Calculated properties

At the SevenNet-0 (machine-learned potential) level, ZrMgF6 (space group P4/mmm) (+2.4% (001) biaxial strain) shows a cell volume per atom of 18 Å³/atom.
According to TM, 3R-CaGe2 (space group R-3m) has a cell volume per atom of 23 Å³/atom.